Computed values

Within PET-OMat-S (machine-learned potential), ordered W$_{0.375}$Mo$_{0.625}$N in C2/m, no. 12 (-1% [001] uniaxial strain) is found to have a strain energy of 1.290 meV atom⁻¹ and a uniaxial stress (+ tensile, − compressive) of -4.290 GPa.
the hafnium zirconium titanium oxide HfZr$_2$TiO$_8$ in P2/m, no. 10 ((001) biaxial strain, ε = +2%) was studied in DFT (PBEsol), where its strain energy equals 8.829 meV atom⁻¹ and its mean in-plane stress σ$_∥$ (positive = tensile) equals 5.852 GPa.
BaPI in Cc (-1.2% biaxial strain in the (100) plane) was studied in DFT (PBEsol), where its strain energy equals 0.487 meV atom⁻¹ and its mean in-plane stress σ$_∥$ (positive = tensile) equals -0.179 GPa.
ScInAl2N4 in Pm (+0.5% biaxial strain in the (100) plane) was studied in SevenNet-l3i5+D3(BJ) (machine-learned potential), where its strain energy equals 0.538 meV atom⁻¹ and its mean in-plane stress σ$_∥$ (positive = tensile) equals 1.380 GPa.
A sheet of BN (+3% biaxial strain in its plane) was studied in Tersoff (force field), where its strain energy equals 50.75 meV atom⁻¹ and its average in-plane stress σ$_{2D}$ (+ tensile, − compressive) equals 9.340 N/m.
Within SevenNet-0 (machine-learned potential), intermetallic TaCoW$_2$ in F-43m, no. 216 ((001) biaxial strain, ε = +1%) (remark: not the ground state) is found to have a strain energy of 1.364 meV atom⁻¹ and a mean in-plane stress σ$_∥$ (positive = tensile) of 1.443 GPa.
2H-tungsten diselenide in P6$_3$/mmc, no. 194 (+3.6% equibiaxial strain in (0001), other strain components zero) was studied in PBE+D3(BJ), where its strain energy equals 35.03 meV atom⁻¹ and its mean in-plane stress σ$_∥$ (positive = tensile) equals 7.381 GPa.
bütschliite CaK$_2$C$_2$O$_6$ (+1.5% [1-100] uniaxial strain) was studied in MACE-MPA-0+D3(BJ) (machine-learned potential), where its strain energy equals 1.003 meV atom⁻¹ and its uniaxial stress (+ tensile, − compressive) equals 1.542 GPa.
BaSrHf2O6 in No. 123 ((001)-plane biaxial strain: +1.6%, cell clamped out of plane) was studied in PET-MAD-S 1.6 (machine-learned potential), where its strain energy equals 9.093 meV atom⁻¹ and its mean in-plane stress σ$_∥$ (positive = tensile) equals 6.140 GPa.
Li2HfMoO6 in C2 (-2.4% biaxial strain in the (010) plane, other dimensions held) was studied in DFT (PBE), where its strain energy equals 7.060 meV atom⁻¹ and its mean in-plane stress σ$_∥$ (positive = tensile) equals -3.567 GPa.
Ta3NbO10 in Amm2 (-3.6% biaxial strain in the (001) plane, other dimensions held) was studied in PET-OMAD-S+D3(BJ) (machine-learned potential), where its strain energy equals 27.85 meV atom⁻¹ and its mean in-plane stress σ$_∥$ (positive = tensile) equals -7.681 GPa.
the barium strontium zirconium oxide BaSrZr$_2$O$_6$ in P4/mmm, no. 123 (-2.4% equibiaxial strain in (110), other strain components zero) was studied in MACE-MPA-0+D3(BJ) (machine-learned potential), where its strain energy equals 21.22 meV atom⁻¹ and its mean in-plane stress σ$_∥$ (positive = tensile) equals -10.09 GPa.
La$_2$SSe$_2$ in P-6m2, no. 187 ((10-10) biaxial strain, ε = -2.4%) was studied in PET-MAD-S 1.6+D3(BJ) (machine-learned potential), where its strain energy equals 7.984 meV atom⁻¹ and its mean in-plane stress σ$_∥$ (positive = tensile) equals -1.644 GPa.
Within DFT (PBEsol), wurtzite magnesium telluride in P6$_3$mc, no. 186 ((0001) biaxial strain, ε = -1.2%) is found to have a strain energy of 1.810 meV atom⁻¹ and a mean in-plane stress σ$_∥$ (positive = tensile) of -0.721 GPa.
Within SevenNet-l3i5 (machine-learned potential), intermetallic TiTaRu$_2$ in P4/mmm, no. 123 (+0.5% [001] uniaxial strain) is found to have a strain energy of 0.094 meV atom⁻¹ and a uniaxial stress (+ tensile, − compressive) of 0.386 GPa.
Within DFT-LDA, trigonal tellurium (-4.5% [1-100] uniaxial strain) is found to have a strain energy of 7.824 meV atom⁻¹ and a uniaxial stress (+ tensile, − compressive) of -1.730 GPa.
InGaScAlO6 in Cm (-1.2% biaxial strain in the (001) plane) was studied in BLYP, where its strain energy equals 3.173 meV atom⁻¹ and its mean in-plane stress σ$_∥$ (positive = tensile) equals -3.422 GPa.
ScAlN2 in R-3m (-0.5% biaxial strain in the (10-10) plane) was studied in MACE-MPA-0 (machine-learned potential), where its strain energy equals 0.777 meV atom⁻¹ and its mean in-plane stress σ$_∥$ (positive = tensile) equals -2.522 GPa.
Within PET-OMat-S (machine-learned potential), Pt$_4$S$_3$Se$_3$Te$_2$ in Pm, no. 6 (-1.6% [010] uniaxial strain) (remark: doubtful: it relaxed to a cell whose proportions differ from the given one's by over 8%) is found to have a strain energy of 1.674 meV atom⁻¹ and a uniaxial stress (+ tensile, − compressive) of -1.493 GPa.
the hafnium tin selenide HfSn$_3$Se$_8$ in I-42m, no. 121 ((001) biaxial strain, ε = -1.5%) was studied in PET-OMAD-S (machine-learned potential), where its strain energy equals 3.738 meV atom⁻¹ and its mean in-plane stress σ$_∥$ (positive = tensile) equals -1.683 GPa.
Within MACE-MPA-0 (machine-learned potential), the hafnium zirconium titanium oxide Hf$_2$ZrTiO$_8$ in Pmm2, no. 25 ((001) biaxial strain, ε = -2%) is found to have a strain energy of 4.852 meV atom⁻¹ and a mean in-plane stress σ$_∥$ (positive = tensile) of -1.901 GPa.
Within PET-MAD-S 1.6 (machine-learned potential), the sodium silver iodide NaAg$_3$I$_4$ in P-43m, no. 215 (+1.5% equibiaxial strain in (001), other strain components zero) is found to have a strain energy of 2.357 meV atom⁻¹ and a mean in-plane stress σ$_∥$ (positive = tensile) of 0.649 GPa.
intermetallic TaRu$_2$Al in P4/mmm, no. 123 (+0.75% [100] uniaxial strain) was studied in PET-OMAD-S (machine-learned potential), where its strain energy equals 0.759 meV atom⁻¹ and its uniaxial stress (+ tensile, − compressive) equals 2.303 GPa.
ZrGe$_3$O$_8$ in C222, no. 21 (-3% equibiaxial strain in (100), other strain components zero) was studied in PET-OMat-S (machine-learned potential), where its strain energy equals 25.22 meV atom⁻¹ and its mean in-plane stress σ$_∥$ (positive = tensile) equals -12.10 GPa.
wurtzite gallium nitride ((0001) biaxial strain, ε = +2%) was studied in GFN1-xTB (tight binding), where its strain energy equals 6.690 meV atom⁻¹ and its mean in-plane stress σ$_∥$ (positive = tensile) equals 3.980 GPa.
Within DFT-LDA, ordered TiSe$_{0.5}$S$_{0.5}$ in Pmm2, no. 25 (+3.6% equibiaxial strain in (010), other strain components zero) is found to have a strain energy of 41.75 meV atom⁻¹ and a mean in-plane stress σ$_∥$ (positive = tensile) of 11.70 GPa.
Within PET-OMAD-S (machine-learned potential), niobium nitride in I4$_1$md, no. 109 ((001) biaxial strain, ε = -0.75%) is found to have a strain energy of 2.480 meV atom⁻¹ and a mean in-plane stress σ$_∥$ (positive = tensile) of -5.069 GPa.
ordered Ga$_{0.75}$Al$_{0.25}$P in Pmm2, no. 25 (+2.25% [100]/[010] shear strain) was studied in SevenNet-0 (machine-learned potential), where its strain energy equals 0.710 meV atom⁻¹ and its σ$_{shear}$ equals 0.487 GPa.
AuAg9In2 in Cmmm (+0.8% uniaxial strain along [100]) was studied in r2SCAN meta-GGA (remark: doubtful), where its strain energy equals 0.437 meV atom⁻¹.
MgSiO3 in R3c (-1.2% biaxial strain in the (0001) plane) was studied in MACE-MPA-0 (machine-learned potential), where its strain energy equals 4.320 meV atom⁻¹ and its mean in-plane stress σ$_∥$ (positive = tensile) equals -6.775 GPa.
Within DFT-LDA, ordered Mg$_{0.5}$Zn$_{0.5}$O in R3m, no. 160 ((0001) biaxial strain, ε = +1.2%) is found to have a strain energy of 2.748 meV atom⁻¹ and a mean in-plane stress σ$_∥$ (positive = tensile) of 3.139 GPa.
Within DFT (PBE), ordered Sn$_{0.5}$Ge$_{0.25}$Si$_{0.25}$ in P-4m2, no. 115 (-0.5% [110] uniaxial strain) is found to have a strain energy of 0.134 meV atom⁻¹ and a uniaxial stress (+ tensile, − compressive) of -0.277 GPa.